VTiC2 (space group R-3m) by DFT (r2SCAN) → magnetic moment per atom 0.00 μB/atom
H6SiC3ONF5 (space group Pnma) by DFT (r2SCAN) → magnetic moment per atom 0.00 μB/atom
ZrGe3 (space group Cmcm) by DFT (r2SCAN) → magnetic moment per atom 0.00 μB/atom
Ca(OH)Cl (calcium chloride hydroxide) (space group P6_3mc) by DFT (r2SCAN) → magnetic moment per atom 0.00 μB/atom